Calculated properties

Task: estimate the r2SCAN on HSE06 geometries result for F on N's site next to Mn on Ga's site in wurtzite GaN [P63mc] (charge +1, spin 5/2, about Cs symmetry, nucleus: N with 3 Ga at 1.90 to 1.92 Å and 1 Mn at 2.03 Å, 2.03 Å from the atom with the most spin).
Answer: ¹⁴N NQCC -1.32 MHz and ∫(ρ↑ − ρ↓) dV over the atom's Voronoi cell 0.076 electrons